{"formula": "tetragonal InGa2B2P5", "sg": "No. 119", "case": "(001) in-plane biaxial strain of +0.5%", "xc": "PBEsol", "unit cell dimension a [Å]": 3.595, "c [Å]": 26.76, "density ρ [g/cm³]": 4.135, "nearest-neighbor distance averaged over all atoms [Å]": 2.184, "minimum first-shell distance around P [Å]": 2.075, "distance from P to its farthest first-shell neighbor [Å]": 2.314}
{"formula": "rutile niobium dioxide", "sg": "No. 136", "xc": "optB88-vdW+U", "DOS within ~0.2 eV of EF [states/eV per atom]": 0.520}